DFT results

According to HSE06-D3//r²SCAN+rVV10, EtSH adsorbed on β-Si3N4(10-10) with 4.5 NH2 and 4.5 NH per nm² (coverage 0.76 per nm², intact) (remark: not checked against measurements) has an E_ads (negative for stable adsorption) of -0.68 eV.
At the r2SCAN level, Ti in place of Si at the coincidence heterointerface of tetragonal WSi2(110) and Si-terminated zinc-blende (3C) SiC(111) (optimal segregation site, A = 0.71 nm² per solute, coincidence lattice of 4:9 surface meshes, azimuthal rotation 0.2°, SiC strained by -1.7% and -2.5%) (remark: an idealized interface, with no sites tried inside the SiC) shows a d_min(Ti-C) at the Ti solute of 2.42 Å, a d_min(Ti-Si) at the Ti solute of 2.57 Å, a d_min(Ti-W) at the Ti solute of 2.64 Å, a q_Bader of the Ti solute of 1.33 e, a Hirshfeld magnetic moment of the Ti solute of 0.00 Bohr magnetons and a Voronoi volume of the Ti solute of 14.4 Å3.
According to r²SCAN+rVV10, acetic acid adsorbed on Pt(111), with a quarter layer of O in fcc hollows (2×2) (coverage 0.94 per nm², intact) (remark: at best metastable, as a reacted form is lower in r2SCAN+rVV10) has a min. d(O–Pt), adsorbate O to surface Pt of 2.19 Å, a d_min(H···O) of O-H···O hydrogen bonds, adsorbate H to acceptor of 1.64 Å, a largest C-O bond length change upon adsorption of -0.052 Å, a largest O-H bond length change upon adsorption of 0.029 Å and a maximum change in C–C bond length upon adsorption of -0.004 Å.
At the HSE06 level, Li replacing Zn in ZnSe (zinc monoselenide) (lowest-energy configuration for each charge state) (remark: not checked against measurements) shows an isotropic elastic dipole in charge state -1 with the Fermi level at the VBM (positive for lattice expansion) of -0.5 eV.
According to ωB97M-V/SMD//B3LYP-D4, the aqueous oxidation of the Ge-Si bond of GeH2(SiH3)-SiH3 (a cluster model of SiGe) by H2O2 (6 further explicit waters, etchant at 1 mol/L, multistep oxidation) (remark: this method missed its lab check; a lower path may exist; ωB97M-V's barriers for Ge and SiGe are far above those from measured etch rates) has a contribution of the gas-phase electronic energy to Δ‡G at T = 25 °C of 90.3 kJ/mol, a ΔΔG‡_solv (continuum model, 25 °C) of -16.9 kJ/mol, a zero-point energy contribution to the Gibbs free energy of activation at 25 °C of -0.7 kJ/mol, a finite-temperature enthalpy correction to the Gibbs free energy barrier (without ZPVE) at 25 °C of -0.5 kJ/mol and a −TΔ‡S (25 °C) of 52.5 kJ/mol.
According to HSE06, Pt replacing Ga in GaAs (gallium monoarsenide) (charge -2, spin 1/2, about Cs symmetry, nucleus: As with 3 Ga at 2.40 to 2.43 Å and 1 Pt at 2.41 Å, 2.41 Å from the atom with the most spin, mean of 2 alike) (remark: the isotropic part lacks core polarization; in a test radical the isotropic part was over 25% off the all-electron value) has a ⁷⁵As hyperfine principal component A1 (ordered by increasing magnitude) of 31.4 MHz, a ⁷⁵As principal hyperfine coupling constant of intermediate magnitude of 34.0 MHz and a ⁷⁵As hyperfine principal component Azz (largest in magnitude) of 64.7 MHz.
At the TASK on r²SCAN geometries level, In:CdSe in the wurtzite (P6₃mc) structure at [In] = 2.4×10²⁰ cm⁻³, i.e. 1.39% of the Cd sites (without spin-orbit coupling, r2SCAN+rVV10 cell size and shape kept as before doping, periodically spaced neutral dopants) (remark: the same calculation in HSE06 missed its lab check) shows a Drude effective mass in the c direction of the dopant-free host with the same number of electrons in rigid bands of 0.252 m0 and an optical effective mass perpendicular to the c axis (undoped host, rigid bands, same electron concentration) of 0.288 m0.
At the r²SCAN-D4//ωB97X-D3(BJ) level, the vapor-phase ligand metathesis of RuOF4 with TiCl4 giving RuOClF3 and TiCl3F (remark: not checked against measurements) shows an enthalpy of activation at 298 K (singlet pathway, from separated reactants) of 1.1 kJ/mol.
According to ωB97M-V//ωB97X-D3(BJ), the gas-phase dissociation Ni(dmae)2⁺ → Ni(dmae) + dmae⁺ (rearranged) (dmae: 2-dimethylaminoethoxo) (remark: not checked against measurements) has a fragmentation energy at 0 K of 2.68 eV.
At the PBE0-D3(BJ)//ωB97X-D3(BJ) level, the gas-phase ligand exchange Cu(dmap)2 + AlH(CH3)2 → CuH(dmap) + Al(dmap)(CH3)2 (dmap: 1-dimethylamino-2-propoxide) (remark: not checked against measurements) shows a H(TS) − H(separated reactants) at 298 K, doublet path, step 2 of 2 of -109.0 kJ/mol.
At the HSE06 on r²SCAN geometries level, an H atom (neighbours In at 1.77 Å (which has 5 O), Ga at 1.87 Å (4 O); nearest O at 2.42 and 2.43 Å; H at 2.13 Å) at an O vacancy holding two H (charge 0; as two H on metals; the missing O was bonded to 3 In and 1 Ga; nearest metals In at 2.1 Å, Ga at 2.2 Å, In at 2.4 Å, In at 2.4 Å and Ga at 3.7 Å) in amorphous In-Ga-Zn-O (In:Ga:Zn = 3:2:1) (remark: such values missed their lab check, which had only other elements; a learned potential made the glass) shows a quadrupolar coupling C_Q(²H) of 0.076 MHz and an asymmetry parameter of the nuclear quadrupole interaction of 0.11.
At the ωB97X-D3(BJ) level, the gas-phase protonolysis TS for RuOF4 + CH3OH → RuO(CH3O)F3 + HF (on the singlet potential energy surface) shows a length of the forming H–F bond of 1.18 Å and a Mayer bond order of the forming H-F bond of 0.46.
According to DD-PBE0 on HSE06 geometries, Si replacing Hf complexed with Ti replacing Hf in monoclinic hafnium(IV) oxide (charge -1, spin 1/2, about C1 symmetry, nucleus: O with 1 Ti at 2.12 Å and 3 Hf at 2.13 to 2.21 Å, 2.12 Å from the atom with the most spin) has an isotropic ¹⁷O HFCC of 2.58 MHz, an anisotropic ¹⁷O hyperfine coupling constant b (A∥ = a + 2b) of -2.33 MHz, a CQ(¹⁷O) of -0.83 MHz and a net unpaired spin inside the atomic Voronoi polyhedron of 0.017 electrons.
According to r²SCAN+rVV10, initially bare Rh(111), after adsorbing 4.0 Br per nm² (0.75 nm² cell) (remark: r2SCAN+rVV10's magnetism here may be an artefact) has a number of severed backbonds in the slab cell of 0.
According to ωB97M-V/C-PCM//B3LYP-D4, Si–O bond cleavage in Si(OSiH3)2(OH)-OH (a cluster model of SiO2) by H2F3⁻ in aqueous solution (3 additional explicit water molecules, 1 M etchant, associative pathway, not the lowest path found) (remark: this method missed its lab check) has an effective activation Gibbs energy at 25 °C (maximum rise above the lowest preceding minimum, reactants included) of 53.1 kJ/mol.
According to r2SCAN, the recoil ejection of I from the surface of I-substituted H:Si(100)-(2×1) (6.8 I/nm² replacing H, originally one H per dimer atom) (I recoil perpendicular to and away from the surface, outermost site, 1 I–Si surface bond, cell area 1.18 nm², 0 K) (remark: Bader's method divides the host's own bonds unreliably) has a mean Bader charge on the bonded Si neighbors before the kick of 0.45 e.
At the harmonic transition-state theory on optB88-vdW//rev-vdW-DF2 level, the reaction HMe-amd* → Me-amd* + H* on Ni/Si-terminated NiSi(010) (axes b < a < c) (HMe-amd: N,N'-dimethylacetamidine, Me-amd: N,N'-dimethylacetamidinate) (remark: the same calculation in rev-vdW-DF2 missed its lab check on barriers) shows a log10(k1/s⁻¹), forward step, T = 200 °C of 5.5, a log10(k1/s⁻¹), forward step, T = 300 °C of 6.9, a log10(k1/s⁻¹), forward step, T = 400 °C of 8.0, a log10 of the backward rate constant in site⁻¹ s⁻¹ at 300 °C and unit coverages of 0.9 and a log10 of the reactive sticking coefficient at 300 °C of 0.0.
At the r2SCAN level, N on O's site near the interface of SiO2 on the polar faces of GaN (6.0 Å into the amorphous SiO2 from interface 2, the N face, (000-1), of GaN against SiO2, at a site bonded to 2 Si) (remark: one site in one model; includes a wider rearrangement of the stack; not converged with the cell's size; the same calculation in HSE06 missed its lab check) shows a +2/0 trap level above the GaN valence band edge of 0.58 eV.
At the LAK ΔSCF on r²SCAN geometries level, an In atom (with a share of the trapped electrons; neighbours O at 2.06, 2.08, 2.20 and 2.24 Å; nearest metal In at 3.01 Å; 1.96 Å from the defect) at an O vacancy (charge 0; the missing O was bonded to 3 In and 1 Ga; nearest metals In at 1.7 Å, In at 2.0 Å, Ga at 2.4 Å, In at 2.7 Å and In at 3.6 Å) in amorphous indium-gallium oxide (3:1 In:Ga) (remark: not checked against measurements; a learned potential made the glass) shows an In 3d core-level shift (CLS) from the mean In binding energy in the pristine film of -0.45 eV.
At the RPBE ΔSCF on r²SCAN+rVV10 geometries level, an N atom (bonded to H and 2 Si, and to Ta of the surface) of intact adsorbed SiMe3(NHSiMe3) on adsorbate-free Ta (110) facet (coverage 0.81 × 10¹⁴ cm⁻²) (remark: its lab check passed, but had no case like this) shows a N 1s binding energy (referenced to the Fermi level, calibrated to one measured line) of 398.86 eV.
According to r2SCAN, BAs (F-43m) at 6.25% Te occupancy of the As site (2.3×10²¹ Te atoms per cm³) (neutral dopants on a regular lattice, r2SCAN cell of the dopant-free crystal) (remark: not checked against measurements) has a mean linear strain ε_lin if the fixed-cell constraint were released of 0.645 %, a linear lattice dilation per unit dopant density of 2.82 Å3 and a computed ΔEg from dopant-induced strain only of 0.020 eV.
According to r²SCAN+rVV10, the band of the Ge-H stretch of GeH bonded to three Ge (one mode per cell) beside the reacting site before the step SiH4(g) → SiH3* + H* (at two bonded surface atoms (bare Ge and bare Ge)) on otherwise H-terminated Ge(110) (A_cell = 1.4 nm²) (remark: not checked against measurements) has an infrared intensity I⊥ (per cell, field perpendicular to the surface plane) of 17 km/mol.
According to rev-vdW-DF2//r²SCAN+rVV10, the etch step Cl(g) → Cl (on its neighbour Si), with none of the surface's bonds parted (the first reaction of Cl• near the Ge-Si back bond of (*Si)2(*SiCl)GeCl) on Si0.5Ge0.5(100)-(2×1) with one Cl per dimer atom (near the site: one Si atom starts bonded to Si at 2.35, Ge at 2.38, Ge at 2.40, Ge at 2.40 Å, 1.22 nm² cell) (remark: not checked against measurements; its electronic state is in doubt; one random arrangement of the alloy; without the halogen atom's spin-orbit coupling) has a product energy with respect to the separated reactants of -1.97 eV.
At the r²SCAN with half a core hole level, an O atom (neighbours Ga at 1.84 Å (which has 4 O), Ga at 2.05 Å (5 O), Zn at 2.14 Å (5 O), Zn at 2.34 Å (4 O)) in amorphous In-Ga-Zn oxide (In:Ga:Zn = 2:3:1) (defect-free, quenched sample 3, 1 eV broadening, energy scale calibrated to ZnO's measured peak) (remark: not checked against measurements; a learned potential made the glass) shows an oxygen K-edge photoabsorption cross section at peak 1 of 2 of 1.57 Mb and a maximum cross-section σ_max of O K-edge absorption peak 2 of 2 of 0.64 Mb.